DFT results

Cs2RbAuC4N4 [Cc] was studied in HSE06 hybrid DFT, where its atomic volume equals 25.5 A^3/atom.
trigonal MgZn2Se2Te [P3m1] was studied in r2SCAN meta-GGA, where its atomic volume equals 25.9 A^3/atom.
Within HSE06 hybrid DFT, tetragonal Mg3CdTe4 [P-4m2] is found to have an atomic volume of 34.2 A^3/atom.
Within LAK, tetragonal bismuth oxytelluride (Bi2O2Te) [I4/mmm] is found to have an atomic volume of 21.4 A^3/atom.
rhombohedral Mg2AlBiO6 [R3] was studied in DFT (PBEsol), where its atomic volume equals 10.8 A^3/atom.
tetragonal MgZnTe2 [I-42d] was studied in SG4, where its atomic volume equals 30.5 A^3/atom.
Within r2SCAN meta-GGA, tetragonal Cr4Ga [I4/m] is found to have an atomic volume of 11.8 A^3/atom.
Within TM, Ti2AgPdGa2 [P-6m2] is found to have an atomic volume of 15.5 A^3/atom.